With transition-state theory on r2SCAN+rVV10, we obtain for the reaction Ru(acac)2* + H2 → RuH(acac)* + Hacac on amorphous TiO2 with 4.1 OH per nm², carrying the product of O-H* + Ru(acac)3 → O-Ru(acac)2* + Hacac (1.46 nm² supercell, gas pressure 10 Pa) (remark: not checked against measurements; one patch of a glass that a learned potential made; the precursor's own reaction is doubtful; the saddle covers only part of the step) a common logarithm of the net per-site reaction rate in s⁻¹ at 150 °C, competition from other reactions ignored of -13.3, a common logarithm of the net per-site reaction rate in s⁻¹ at 250 °C, competition from other reactions ignored of -10.1, a common logarithm of the net per-site reaction rate in s⁻¹ at 350 °C, competition from other reactions ignored of -8.0 and a common logarithm of the net per-site reaction rate in s⁻¹ at 450 °C, competition from other reactions ignored of -6.4.
With transition-state theory on r2SCAN+rVV10, we obtain for the reaction Ru(PhEt)(Et-chd) → Ru(PhEt)* + Et-chd* (Ru(PhEt)(Et-chd) = (1-ethyl-1,4-cyclohexadiene)(ethylbenzene)ruthenium) at a full inhibitor layer of trimethoxy(propyl)silane (bound by Si(nPr)(OMe)3 → SiC5H13O2* + CH3O*; 1.7 per nm²), less one molecule per cell, on clean TiN(100) (1.78 nm² supercell, gas pressure 10 Pa) (remark: not checked against measurements; from a constrained structure, not a true saddle; the top may be a constrained point on the way into the layer; with estimated vibrations) a log10 of the attempt frequency for reaction from the adsorbed state in s⁻¹ at 250 °C of 13.9, a log10 of the forward rate constant from the adsorbed state (s⁻¹) at 250 °C of 2.9, a log10 of the rate constant of the reverse reaction in s⁻¹ at 250 °C of -6.5 and a log10 of the reactive sticking coefficient at 250 °C of -5.8.
Calculations on the reaction [C6H6N]* + HfCl4 → Cl* + [C6H6N]HfCl3 at a full inhibitor layer of aniline (bound by aniline + NH2* → C6H6N* + NH3; 3.8 per nm²) on aminated m-HfO2(001) with 3.8 bridging NH2/nm² and 3.8 bridging OH/nm² (1.06 nm² supercell, gas pressure 10 Pa) with transition-state theory on HSE06-D3(BJ)//r2SCAN+rVV10 (remark: not checked against measurements; no saddle was found; the products lie above the transition state; the slab has a lower form; with estimated vibrations) yield a log10 of the reactive sticking coefficient at 250 °C of -10.0.
Calculations on the reaction [C4H9S]* + Ru(EtCp)2 → EtCp* + [C4H9S]Ru(EtCp) (Ru(EtCp)2 = bis(ethylcyclopentadienyl)ruthenium) at a full inhibitor layer of butanethiol (bound by BuSH → C4H9S* + H*; 0.7 per nm²) on amorphous SiO2 dried to 1.4 free OH per nm², with strained Si atoms exposed (1.45 nm² supercell, gas pressure 10 Pa) with transition-state theory on HSE06-D3(BJ)//r2SCAN+rVV10 (remark: not checked against measurements; from a constrained structure, not a true saddle; one patch of a glass that a learned potential made; the slab has a lower form; with estimated vibrations) yield a log10 of the forward rate constant from the adsorbed state (s⁻¹) at 250 °C of -20.6.
Calculations on the reaction Mo(CO)6 → Mo(CO)5* + CO at a full inhibitor layer of trimethoxy(phenyl)silane (bound by SiPh(OMe)3 + H* → SiC8H11O2* + CH4O; 1.8 per nm²) on amorphous Al2O3 with 7.2×10¹⁴ OH/cm² (1.11 nm² supercell, gas pressure 10 Pa) with transition-state theory on ωB97M-V//r2SCAN+rVV10 (remark: not checked against measurements; one patch of a glass that a learned potential made; the slab has a lower form; with estimated vibrations) yield a common logarithm of the net per-site reaction rate in s⁻¹ at 150 °C, competition from other reactions ignored of -13.7, a common logarithm of the net per-site reaction rate in s⁻¹ at 250 °C, competition from other reactions ignored of -11.0 and a common logarithm of the net per-site reaction rate in s⁻¹ at 350 °C, competition from other reactions ignored of -9.2.
With transition-state theory on r2SCAN+rVV10, we obtain for the reaction Hf(MeCp)2Me2 → Hf(MeCp)2Me* + Me* (Hf(MeCp)2Me2 = dimethylbis(methylcyclopentadienyl)hafnium) at a full inhibitor layer of butanethiol (bound by BuSH → C4H9S* + ½ H2; 6.1 per nm²) on bare Cu(111) (1.48 nm² cell, gas at 10 Pa) (remark: not checked against measurements; a higher saddle may lie on the way; a surface atom is drawn up, over an unknown barrier; from a constrained structure, not a true saddle; the top may be a constrained point on the way into the layer; with estimated vibrations) an Arrhenius activation energy at 250 °C, relative to the adsorbed state of 3.81 eV, a log10 of the attempt frequency for reaction from the adsorbed state in s⁻¹ at 250 °C of 12.2, a log10 of the forward rate constant from the adsorbed state (s⁻¹) at 250 °C of -24.5 and a log10(forward TOF / s⁻¹) at 250 °C, without the back reaction of -35.4.
With transition-state theory on r2SCAN+rVV10, we obtain for MoF6 adsorbed on a full inhibitor layer of trimethoxy(propyl)silane (bound by Si(nPr)(OMe)3 → SiC5H13O2* + CH2O* + ½ H2; 2.0 per nm²), less one molecule per cell, on Mo (110), bare (1.54 nm² supercell, gas pressure 10 Pa) (remark: not checked against measurements; the reference layer relaxed to a lower form; with estimated vibrations) a log10(θ) at adsorption-desorption equilibrium for the intact molecule, 400 °C, reactions ignored of 0.0.
Calculations on the reaction Hf(NMe2)4 → Hf(NMe2)3* + NMe2* (Hf(NMe2)4 = tetrakis(dimethylamido)hafnium) at a full inhibitor layer of phenol (bound by phenol → C6H5O* + ½ H2; 2.5 per nm²), less one molecule per cell, on Ru (0001), bare (simulation cell cross-section 1.57 nm²) with r2SCAN+rVV10 (remark: the inhibitors move aside, over an unknown barrier) yield a q_B(reacting Hf, TS) from Bader charge analysis of 2.38 e and a q_B(reacting N, TS) from Bader charge analysis of -1.09 e.
With r2SCAN+rVV10, we obtain for HfCl4 adsorbed on a full inhibitor layer of imidazole (bound by imidazole → C3H3N2* + ½ H2; 6.1 per nm²) on bare W(110) (1.48 nm² cell) a nearest-neighbour distance from the molecule's Cl to inhibitor H of 2.52 Å, a nearest-neighbour distance from the molecule's Hf to inhibitor C of 2.33 Å, a Hf height of the precursor above the pristine layer's top heavy atom of 1.6 Å and a Bader net charge of the adsorbate of -0.33 e.
Calculations on the reaction N-H* + HfCp(NMe2)3 → N-Hf(C5H5)(NMe2)2* + HNMe2 (HfCp(NMe2)3 = (cyclopentadienyl)tris(dimethylamido)hafnium) on β-Si3N4(0001) with 6.0 Si-H and 6.0 NH per nm² (1.50 nm² cell) with rev-vdW-DF2//r2SCAN+rVV10 (remark: r2SCAN+rVV10 missed its lab check on barriers) yield a transition-state energy relative to the adsorbed state of 1.58 eV and an E_TS − E(separated reactants) of 0.91 eV.
With transition-state theory on optB88-vdW//r2SCAN+rVV10, we obtain for the reaction Ti(NMe2)4 → Ti(NMe2)3* + NMe2* (Ti(NMe2)4 = tetrakis(dimethylamido)titanium) on model Ru native oxide: disordered RuO2 overlayer on Ru(0001), 3.8 OH per nm² (1.57 nm² supercell, gas pressure 10 Pa) (remark: r2SCAN+rVV10 missed its lab check on sticking probabilities; includes a change of the surface's moments; includes a rearrangement of the surface; its electronic state is in doubt; one patch of a glass that a learned potential made; other bonds change too; the product can fall back, so it assumes a further step that takes 1 s; with estimated vibrations) a common logarithm of the net per-site reaction rate in s⁻¹ at 150 °C, competition from other reactions ignored of -7.2, a common logarithm of the net per-site reaction rate in s⁻¹ at 250 °C, competition from other reactions ignored of -6.0, a common logarithm of the net per-site reaction rate in s⁻¹ at 350 °C, competition from other reactions ignored of -5.1 and a common logarithm of the net per-site reaction rate in s⁻¹ at 450 °C, competition from other reactions ignored of -4.6.
Calculations on the reaction Ru(C6H6)(chd·H)* + H2 → Ru(chd·H)(H2)* + C6H6 (with the co-reactant's H-H bond parted) on Si(100)-(2×1), with one H on each dimer atom, carrying the product of Si-H* + Ru(C6H6)(chd) → Si-Ru(C6H6)(chd·H)* (1.18 nm² supercell, gas pressure 10 Pa) with transition-state theory on rev-vdW-DF2//r2SCAN+rVV10 (remark: not checked against measurements; a higher saddle may lie on the way; a lower path may exist; with estimated vibrations) yield a common logarithm of the net per-site reaction rate in s⁻¹ at 150 °C, competition from other reactions ignored of -6.9, a common logarithm of the net per-site reaction rate in s⁻¹ at 250 °C, competition from other reactions ignored of -4.8, a common logarithm of the net per-site reaction rate in s⁻¹ at 350 °C, competition from other reactions ignored of -3.4 and a common logarithm of the net per-site reaction rate in s⁻¹ at 450 °C, competition from other reactions ignored of -2.3.